surface reaction MoO(HCl)(NH$_2$)(ads) → MoO(NH$_2$)(ads) + HCl(ads) on Mo/N-terminated β-Mo$_2$N(001); RPBE//rev-vdW-DF2 (remark: this method puts whole depositions too far uphill); reaction energy (each species adsorbed separately): -0.75 eV
reaction Ru(Me-amd)2(CO)2* → Ru(CH3NC(CH3)NCH2)(Me-amd)(CO)2* + H* on Ru/Si-terminated CsCl-type RuSi(110), Me-amd: N,N'-dimethylacetamidinate; optB88-vdW//rev-vdW-DF2 (remark: this method puts whole depositions too far uphill); reaction energy (each species adsorbed separately): -1.63 eV
clean (110) surface of tungsten, reaction SiMe3(OMe) → C4H11OSi* + H* (by C-H scission; SiMe3(OMe) = methoxytrimethylsilane), 1.13 nm² surface unit cell; RPBE//r2SCAN+rVV10 (remark: not checked against measurements); reaction energy (from the separated reactants to the adsorbed products, with the surface annealed): -0.30 eV
hydroxylated m-ZrO$_2$(-111) with 4.5 × 10¹⁴ bridging OH/cm², reaction [C4H9S]* + MoCl5 → Cl* + [C4H9S]MoCl4 at a full inhibitor layer of butanethiol (bound by BuSH + OH* → C4H9S* + H2O; 3.0 per nm²), less one molecule per cell,, 1.33 nm² surface unit cell; HSE06-D3(BJ)//r2SCAN+rVV10 (remark: not checked against measurements; in the adsorbed product the ligand only bridges to the surface); reaction energy (from the separated reactants to the adsorbed products): -2.49 eV
the reaction SiF2N(CH3)2* → N(CH3)2* + SiF2* on Si-terminated NbSi2(10-12); rev-vdW-DF2 (remark: not checked against measurements); reaction energy (each species adsorbed separately): 0.35 eV
bare Cu(111), reaction Si(nPr)Cl3 → Si(nPr)Cl2* + Cl* (Si(nPr)Cl3 = trichloro(propyl)silane), 0.88 nm² cell; rev-vdW-DF2//r2SCAN+rVV10 (remark: not checked against measurements); reaction energy (from the separated reactants to the adsorbed products): -1.05 eV
4H-polytype SiC, (000-1) surface with bilayer steps, remaining dangling bonds terminated by H, reaction Br* + H* → HBr(g) (recombinative desorption) at two neighbouring atoms of a step's edge (Si-Br and Si-H), surface cell area 2.62 nm²; HSE06-D3(BJ)//r2SCAN+rVV10 (remark: not checked against measurements); reaction energy (to the adsorbed products, before desorption): 4.02 eV
clean rhodium (111) surface, reaction OH* → O* + H* (ligand's decomposition on a metal; following H2O → OH* + H), surface cell area 0.99 nm²; rev-vdW-DF2//r2SCAN+rVV10 (remark: not checked against measurements; its electronic state is in doubt; r2SCAN+rVV10's magnetism here may be an artefact); reaction energy: -0.22 eV
amorphous HfO$_2$ surface with an OH density of 6.7 nm⁻², reaction HfCpCl3 → Hf(C5H5)Cl2* + Cl* (HfCpCl3 = trichloro(cyclopentadienyl)hafnium), 1.19 nm² surface unit cell; rev-vdW-DF2//r2SCAN+rVV10 (remark: not checked against measurements; one patch of a glass that a learned potential made); reaction energy (from the separated reactants to the adsorbed products): -1.69 eV
amorphous Al$_2$O$_3$ surface with an OH density of 7.2 nm⁻², reaction O-H* + MoO2Cl2 → O-MoO2Cl* + HCl at a full inhibitor layer of pivalic acid (bound by tBuCOOH + OH* → C5H9O2* + H2O; 3.6 per nm²), less one molecule per cell,, 1.11 nm² surface unit cell; optB88-vdW//r2SCAN+rVV10 (remark: not checked against measurements; one patch of a glass that a learned potential made; the slab has a lower form); reaction energy (from the separated reactants to the separated products): -0.24 eV
the reaction Al(CH3)2Cl* + RhCl(CO)2* → Al(CH3)2Cl2* + Rh(CO)2* on Al/Rh-terminated RhAl(110); optB88-vdW//rev-vdW-DF2 (remark: this method puts whole depositions too far uphill); reaction energy (each species adsorbed separately): -0.44 eV
amorphous SiO$_2$ surface with an OH density of 4.1 nm⁻², reaction O-H* + Hf(NMe2)4 → O-Hf(NMe2)3* + HNMe2 (Hf(NMe2)4 = tetrakis(dimethylamido)hafnium) at a full inhibitor layer of dichlorodimethylsilane (bound by SiMe2Cl2 + H* → SiC2H6Cl* + HCl; 2.8 per nm²), 1.45 nm² surface unit cell; rev-vdW-DF2//r2SCAN+rVV10 (remark: not checked against measurements; one patch of a glass that a learned potential made; the slab has a lower form); reaction energy (from the separated reactants to the adsorbed products): -0.94 eV; reaction energy (from the separated reactants to the separated products): -0.72 eV
otherwise hydrogen-covered silicon (001)-(2×1) surface with SB steps in the rebonded configuration, reaction C2H2(g) → C2H2* (addition to dangling bonds; one C atom bonds to each site) at the two atoms of the upper terrace's last dimer (bare Si and bare Si), surface cell area 4.73 nm²; HSE06-D3(BJ)//r2SCAN+rVV10 with a CCSD(T) cluster correction (remark: not checked against measurements); reaction energy (from the separated reactants to the product): -2.86 eV
H loss from adsorbed cyclopentadienyl to give cyclo[CCHCHCHCH]* and H* on Ir(211); optB88-vdW//rev-vdW-DF2 (remark: not checked against measurements); reaction energy (each species adsorbed separately): 0.25 eV
Ti(CH$_3$)Cl* dissociation to Ti(CH$_3$)* + Cl* on the TiN(100) surface exposing both N and Ti; optB88-vdW//rev-vdW-DF2 (remark: this method puts whole depositions too far uphill); reaction energy (each species adsorbed separately): 1.54 eV
reaction Al(CH3CH(CH2)CH3)(Cp)* → Al(CH3CH(CH2)CH3)* + (Cp)* on Al-terminated Al3Ta(110); r2SCAN+rVV10//rev-vdW-DF2 (remark: this method puts whole depositions too far uphill); reaction energy (each species adsorbed separately): 0.13 eV
CH$_2$C(CH)N(ads) → CH$_2$CCH(ads) + N(ads) on Al-terminated θ-phase CuAl$_2$(001); RPBE//rev-vdW-DF2 (remark: not checked against measurements; the surface itself rearranges); reaction energy (each species adsorbed separately): -0.62 eV
amorphous Ta2O5 with 4.7 OH per nm², reaction Hf(MeCp)2Me2 → Hf(MeCp)2Me* + Me* (Hf(MeCp)2Me2 = dimethylbis(methylcyclopentadienyl)hafnium), 1.27 nm² cell; rev-vdW-DF2//r2SCAN+rVV10 (remark: not checked against measurements; one patch of a glass that a learned potential made; the slab has a lower form); reaction energy (from the separated reactants to the adsorbed products): -1.50 eV
migration of the cyclic ligand from Co(cyclo[C(CHCH$_3$)CHCHCHCH])* onto the Al/Co-terminated CoAl(110) surface, leaving a bare Co adatom; optB88-vdW//rev-vdW-DF2 (remark: this method puts whole depositions too far uphill; the program warned about an electronic state); reaction energy (each species adsorbed separately): 0.44 eV
dissociation of adsorbed CHNHC into adsorbed CNHC and H on Ni(111); optB88-vdW//rev-vdW-DF2 (remark: not checked against measurements); reaction energy (each species adsorbed separately): 0.25 eV
the reaction TiBr4* + Al* → TiBr3* + AlBr* on Al-terminated γ-TiAl(110); rev-vdW-DF2 (remark: this method puts whole depositions too far uphill); reaction energy (each species adsorbed separately): -0.52 eV
the reaction NH3* + O* → NH2* + OH* on Ru(10-11); rev-vdW-DF2 (remark: not checked against measurements); reaction energy (each species adsorbed separately): 0.13 eV
Ge(001)-(2×1) with all other surface sites capped by H, reaction Ge2H6(g) → GeH3* + GeH3* (dissociative adsorption; GeH3 goes to the Ge atom and GeH3 to the Si atom) at the two atoms of one dimer (bare Ge and bare Si), surface cell area 2.56 nm²; rev-vdW-DF2//r2SCAN+rVV10 (remark: not checked against measurements; other bonds change too; the product isn't quite the equation's); reaction energy (from the separated reactants to the product): -0.86 eV
the reaction SiHCH2CHCH2* → SiCH2CHCH2* + H* on Si-terminated NiSi2(111); rev-vdW-DF2 (remark: not checked against measurements); reaction energy (each species adsorbed separately): 0.15 eV
bare C54-TiSi2(001), reaction [C4H9S]* + MoO2Cl2 → Cl* + [C4H9S]MoO2Cl at a full inhibitor layer of butanethiol (bound by BuSH → C4H9S* + H*; 5.1 per nm²), 1.57 nm² cell; r2SCAN+rVV10 (remark: not checked against measurements; the slab has a lower form); reaction energy (from the separated reactants to the separated products): 0.35 eV
the reaction TaI2* + H* → TaI* + HI* on Si-terminated TaSi2(10-12); rev-vdW-DF2 (remark: this method puts whole depositions too far uphill; the surface itself rearranges); reaction energy (each species adsorbed separately): 1.63 eV
Al–ligand bond scission on Al-terminated Al$_3$Ti(110) (Al(N(CH$_3$)$_2$)(CH$_3$)* → Al(CH$_3$)* + N(CH$_3$)$_2$*); optB88-vdW//rev-vdW-DF2 (remark: this method puts whole depositions too far uphill); reaction energy (each species adsorbed separately): 0.27 eV
cyclo[CCCCHCHCH](ads) → CCHCHCHCC(ads) on Mo(321); r2SCAN+rVV10//rev-vdW-DF2 (remark: not checked against measurements); reaction energy (each species adsorbed separately): -1.01 eV
reaction Ni(EtCp)* → Ni(cyclo[C(CHCH3)CHCHCHCH])* + H* on Ni-terminated δ-Ni2Si(100) (axes b < a < c); rev-vdW-DF2 (remark: this method puts whole depositions too far uphill); reaction energy (each species adsorbed separately): -0.26 eV
CH$_3$C(CH$_2$)CH$_3$* dissociation to CH$_3$C(CH$_2$)CH$_2$* + H* on the Al$_3$Sc(111) surface exposing both Al and Sc; optB88-vdW//rev-vdW-DF2 (remark: not checked against measurements); reaction energy (each species adsorbed separately): -0.15 eV
N–Si bond scission of SiN* to N* + Si* over the Al termination of RuAl(100); RPBE//rev-vdW-DF2 (remark: not checked against measurements); reaction energy (each species adsorbed separately): 0.01 eV
reaction SiHOC(CH3)(CHC(CH3)(O))* → SiOC(CH3)(CHC(CH3)(O))* + H* on Ni/Si-terminated NiSi(010) (axes b < a < c); optB88-vdW//rev-vdW-DF2 (remark: not checked against measurements); reaction energy (each species adsorbed separately): -0.22 eV